Simulation summary

With r²SCAN, we obtain for La3GaCrS7 [P63] a separation of the two highest valence bands in the VBM spin channel of 0.00 eV.
Calculations on MnPtO4 [I4_1md, No. 109] with r2SCAN+U yield a separation of the two highest valence bands in the VBM spin channel of 0.08 eV.
Calculations on SrPu2O8 [C2/m] with r²SCAN yield a separation of the two highest valence bands in the VBM spin channel of 0.17 eV.
With r²SCAN, we obtain for Na2AgCuF6 [P2_1/c, No. 14] a separation of the two highest valence bands in the VBM spin channel of 0.00 eV.
With r2SCAN+U, we obtain for Zn2MnF6 [R3, No. 146] a separation of the two highest valence bands in the VBM spin channel of 0.00 eV and an absolute energy difference between the majority- and minority-spin VBMs of 1.96 eV.
Calculations on RbFeTe2 [C2/c, No. 15] with r2SCAN+rVV10 yield a separation of the two highest valence bands in the VBM spin channel of 0.29 eV.
With r2SCAN+U, we obtain for K4Fe3F12 [C2/m, No. 12] a separation of the two highest valence bands in the VBM spin channel of 2.47 eV and an absolute energy difference between the majority- and minority-spin VBMs of 2.07 eV.
Calculations on RbCrSnS4 [Pm] with r2SCAN+rVV10 yield a separation of the two highest valence bands in the VBM spin channel of 0.00 eV.
Calculations on Mn(PF6)2 [P-1, No. 2] with r2SCAN+U+rVV10 yield a separation of the two highest valence bands in the VBM spin channel of 0.03 eV.
With r2SCAN+rVV10, we obtain for Na5USe5 [C2/m, No. 12] a separation of the two highest valence bands in the VBM spin channel of 0.00 eV.
With r2SCAN+rVV10, we obtain for Tl3Ho3US8 [R-3m, No. 166] a separation of the two highest valence bands in the VBM spin channel of 0.03 eV.
With r2SCAN+U, we obtain for Mn4OF6 [P6_3mc, No. 186] a separation of the two highest valence bands in the VBM spin channel of 0.06 eV.
Calculations on potassium hexabromoosmate (K2OsBr6) [I4/mmm, No. 139] with r2SCAN+rVV10 yield a separation of the two highest valence bands in the VBM spin channel of 0.43 eV.
With r²SCAN, we obtain for GdTiO3Cl [C2/m, No. 12] a separation of the two highest valence bands in the VBM spin channel of 0.00 eV.
Calculations on K2UAs2Se6 [P-1, No. 2] with r2SCAN+rVV10 yield a separation of the two highest valence bands in the VBM spin channel of 0.00 eV.
With r2SCAN+rVV10, we obtain for Tl3Ca2USe6 [C2/m, No. 12] a separation of the two highest valence bands in the VBM spin channel of 0.13 eV.
With r²SCAN, we obtain for CrVSe3 [P2_1/m, No. 11] a separation of the two highest valence bands in the VBM spin channel of 0.29 eV.
Calculations on dicalcium ruthenate (Ca2RuO4) [Pbca, No. 61] with r²SCAN yield a separation of the two highest valence bands in the VBM spin channel of 0.00 eV.
With r²SCAN, we obtain for Ba3YRu2O9 [P6_3/mmc, No. 194] a separation of the two highest valence bands in the VBM spin channel of 0.06 eV.
Calculations on Ba6Ru3O12Cl2 [P-3m1] with r²SCAN yield a separation of the two highest valence bands in the VBM spin channel of 0.01 eV.
Calculations on Sr2Ag(PO4)2 [C2/m, No. 12] with r²SCAN yield a separation of the two highest valence bands in the VBM spin channel of 0.84 eV.
Calculations on GdBiOSe2 [P4/nmm] with r2SCAN+rVV10 yield a separation of the two highest valence bands in the VBM spin channel of 0.00 eV.
With r2SCAN+U, we obtain for SrUF6 [Fm-3m, No. 225] a separation of the two highest valence bands in the VBM spin channel of 0.22 eV.
Calculations on Ac2FeRhO6 [P2_1/c, No. 14] with r2SCAN+U yield a separation of the two highest valence bands in the VBM spin channel of 0.00 eV.
With r2SCAN+rVV10, we obtain for C8H16MnN6O8 [P2_1/c, No. 14] a separation of the two highest valence bands in the VBM spin channel of 0.00 eV and an absolute energy difference between the majority- and minority-spin VBMs of 0.88 eV.
With r2SCAN+U, we obtain for KNaMnSi4O10 [P-1] a separation of the two highest valence bands in the VBM spin channel of 0.83 eV.
With r2SCAN+U+rVV10, we obtain for MgMn3Cl8 [R-3m, No. 166] a separation of the two highest valence bands in the VBM spin channel of 0.00 eV.
With r2SCAN+rVV10, we obtain for C4H8Br2CuN2O4 [C2/c, No. 15] a separation of the two highest valence bands in the VBM spin channel of 0.00 eV.
With r2SCAN+U+rVV10, we obtain for CsCo2SbBr8 [R-3] a separation of the two highest valence bands in the VBM spin channel of 0.05 eV.
With r2SCAN+rVV10, we obtain for Rb2NbI6 [C2/m, No. 12] a separation of the two highest valence bands in the VBM spin channel of 0.07 eV.
Calculations on Rb3ReBr2F6 [C2/m, No. 12] with r²SCAN yield a separation of the two highest valence bands in the VBM spin channel of 0.01 eV and an absolute energy difference between the majority- and minority-spin VBMs of 0.14 eV.
Calculations on CsV2MoO8 [P-1, No. 2] with r2SCAN+U yield a separation of the two highest valence bands in the VBM spin channel of 1.32 eV.